Calculated properties

* palladium monogermanide in #198, at 5 GPa: HSE06 calculated band gap 0.0 eV